Calculated properties

According to GFN1-xTB (tight binding), SnSi4C5 (No. 8) (uniaxial strain ∥ [010]: +0.5%) has a calculated bandgap of 1.87 eV. At the PET-OMAD-S (machine-learned potential) level, GeHfCSn (No. 160) shows a Hill-averaged shear modulus GH of 39.97 GPa, a Young's modulus (Voigt–Reuss–Hill average) of 105.9 GPa, an elastic stiffness coefficient c11 of 146.2 GPa, an elastic stiffness coefficient c12 of 63.71 GPa, an elastic stiffness coefficient c13 of 69.84 GPa and an elastic stiffness coefficient c33 of 226.4 GPa. According to PBEsol, SrHfO3 (No. 160) has a volume per atom of 13.9 Å³ per atom. At the SevenNet-0 (machine-learned potential) level, Fe4Ni (R-3m) shows a frequency of the lowest Γ-point optical mode (negative values denote imaginary frequencies) of 71.34 cm⁻¹.